GaNbSi (Cmcm); HSE; magnetic moment 0.00 μB/atom
GaAlP2 (I-42d); HSE06+D3; magnetic moment 0.00 μB/atom
perovskite OsCaO₃, spin-paired calculation; r²SCAN; volume 11.4 Å³/atom
ZrInCuSe₂S (Cmcm); r2SCAN+rVV10; magnetic moment 0.00 μB/atom